Simulation summary

## TS3 for Si–Ge cleavage by HF in the SiGe cluster model SiH2(GeH3)-GeH3 in aqueous solution, 3 further explicit waters, etchant at 1 mol/L, associative path; at this point: H transfer
B3LYP-D4/C-PCM results
internuclear distance of the scissile Si–Ge bond to the leaving group: 3.772 Å
absolute value of the imaginary frequency: 498 cm-1

## [Fe(C2O4)(H2O)4]⁺(aq)/[Fe(C2O4)(H2O)4](aq) half-cell, ligand, in any protonation state: oxalate
ωB97M-V/SMD//B3LYP-D4 with 12 explicit outer waters results
remark: the method's mean absolute error on like measurements is 0.19 V
E° vs SHE: 0.81 V

## interstitial H in amorphous In-Ga-Zn oxide (In:Ga:Zn = 1:3:6), 154-atom sample no. 7
r2SCAN + transition-state theory results
remark: a learned potential made the glass; the activation energy is too high, to judge by measurements
Arrhenius activation energy of the defect diffusivity (q = +1, 100–400 °C): 1.11 eV
log10 of the frequency factor D0 for diffusion in cm²/s, charge +1, 100–400 °C: -1.3

## gas-phase dissociative electron attachment e⁻ + WOCl4(NCMe) → WOCl3(NCMe) + Cl⁻, NCMe: acetonitrile
B2GP-PLYP-D3(BJ)//ωB97X-D3(BJ) results
remark: not checked against measurements
thermodynamic threshold (T = 0 K): -0.84 eV

## N2H4* + Cl* → NH2NH* + HCl* on Ir(111)
rev-vdW-DF2 results
breaking N-H bond distance at the TS: 2.55 Å
forming H-Cl bond distance at the TS: 1.31 Å
magnitude of the TS imaginary frequency with the slab atoms held fixed: 268 cm-1
Bader charge on the adsorbate in the transition state (net): -0.11 e
zero-point energy correction to the forward activation energy: -0.16 eV

## Al2O3 (amorphous, 7.2 surface OH per nm²), surface O atom (bonded to H and 2 Al; donating an H bond to O; 2.5 Å below the adsorbate-free surface's top heavy atom) beside reacted CF3COOH (split into C2F3O2 (on Al) and H (on O)), surface concentration Γ = 0.90 nm⁻²
PBEsol ΔSCF on r2SCAN+rVV10 geometries results
remark: its lab check passed, but had no case like this; one small patch, and a learned potential made the glass; the surface is metastable, as it has a lower form; other products may be lower
O 1s XPS binding energy referred to the vacuum level of the surface before adsorption and calibrated to a single measured peak: 538.05 eV
EB(O 1s) − EB(substrate O 1s): 2.01 eV

## bare W(110), reaction HfCp(NMe2)3 → C11H22HfN3* + H* (by C-H scission; HfCp(NMe2)3 = (cyclopentadienyl)tris(dimethylamido)hafnium) at a full inhibitor layer of N,N-dimethylaniline (bound by PhNMe2 → C8H10N* + ½ H2; 2.0 per nm²), less one molecule per cell,, 1.48 nm² cell, gas at 10 Pa
transition-state theory on r2SCAN+rVV10 results
remark: not checked against measurements; with estimated vibrations
kB T² d ln k/dT for the reaction from the adsorbed state at 250 °C: 0.62 eV
log10(A / s⁻¹) for the reaction from the adsorbed state at 250 °C: 13.1
log10 of the first-order rate constant for reaction of the adsorbed species, in s⁻¹, at 250 °C: 7.2
log10 of the back-reaction rate constant in s⁻¹ at 250 °C: 1.2
log10 of the reaction probability per surface collision at 250 °C: 0.0

## amorphous multicomponent oxide with In, Ga and Zn cations in a mole ratio of 2:2:1, O atom (bonded to 2 Ga and 1 Zn; 3.72 Å from the defect) at interstitial H (charge +1; as a hydroxyl; nearest metals Zn at 2.5 Å, Zn at 2.6 Å, Ga at 2.7 Å, In at 2.7 Å and In at 2.9 Å)
HSE06 on r2SCAN geometries results
remark: such values missed their lab check; a learned potential made the glass
¹⁷O quadrupole coupling C_Q (eQV_zz/h): 3.67 MHz

## gas-phase reaction Hf(N(CH3)2)4 + SiH(NH2)3 → HfH(N(CH3)2)3 + Si(NH2)3(N(CH3)2), second reactant: a molecular model of a hydride on nitride; surface modeled: silicon nitride
collision-limit rate theory on r2SCAN-D4//ωB97X-D3(BJ) results
remark: not checked against measurements; no saddle was found, and the real rate may be far lower
log10 of the upper-bound bimolecular rate constant in cm³/(molecule·s) at 100 °C (high-pressure limit): -13.9
log10 of the upper-bound bimolecular rate constant in cm³/(molecule·s) at 200 °C (high-pressure limit): -13.0
log10 of the upper-bound bimolecular rate constant in cm³/(molecule·s) at 300 °C (high-pressure limit): -12.4
log10 of the upper-bound bimolecular rate constant in cm³/(molecule·s) at 400 °C (high-pressure limit): -12.0

## α-cristobalite SiO2(101) with 4.9 Q³ silanols/nm², N atom (in a molecule with no bond to the surface; bonded to H, C and N; donating an H bond to O) of intact adsorbed 1,2,4-triazole, surface concentration Γ = 0.61 nm⁻²
r2SCAN+rVV10 results
d(N–H): 1.02 Å
d(N–C): 1.33 Å
N-N bond distance: 1.35 Å
H-bond distance between its own H and the accepting O atom: 1.95 Å
height h above the top non-H atom of the adsorbate-free slab: 1.4 Å

## amorphous multicomponent oxide with In, Ga and Zn cations in a mole ratio of 3:2:1, O atom (bonded to 1 In and 2 Ga; to 2 Ga without the defect; 3.91 Å from the defect) at an O vacancy (charge +2; the missing O was bonded to 4 In; nearest metals In at 2.4 Å, In at 2.6 Å, In at 2.6 Å, In at 2.7 Å and Ga at 3.8 Å)
HSE06 on r2SCAN geometries results
remark: such values missed their lab check; a learned potential made the glass
¹⁷O quadrupole coupling C_Q (eQV_zz/h): 4.17 MHz

## bulk solid V(C5H5)2, molecular solid, P21/c, 2 f.u. per primitive cell
r2SCAN+rVV10//rev-vdW-DF2 results
remark: the same calculation in rev-vdW-DF2 missed its lab check on differences between like compounds; melting and decomposition are ignored; a very soft mode may overstate the entropy and pressure
log10 vapour pressure (Pa) at 0 °C: -1.4
log10 vapour pressure (Pa) at 25 °C: -0.1
log10 vapour pressure (Pa) at 50 °C: 1.0
log10 vapour pressure (Pa) at 100 °C: 2.8
T_sub(P_vap = 1 Torr): 353 K